DFT results

## Y$_3$PTe$_2$ (space group C2/m)
r²SCAN+rVV10 results
electrons per atom (filled shells, Y 4d): 2.1
electrons per atom (filled shells, P 3p): 3.9
band centre from the Fermi level (filled shells, P 3p): -3.50 eV
electrons per atom (filled shells, Te 5s): 1.6
band centre from the Fermi level (filled shells, Te 5s): -12.54 eV
electrons per atom (filled shells, Te 5p): 4.6

## SrPd$_2$SnSi (space group P4/nmm)
r²SCAN results
electrons per atom (filled shells, Si 3p): 3.0
band centre from the Fermi level (filled shells, Si 3p): -3.21 eV